- RbAgAu2Se2 (space group C2/m): PET-OMat-S (machine-learned potential) lowest zone-center optical phonon frequency (negative if imaginary) 30.07 cm⁻¹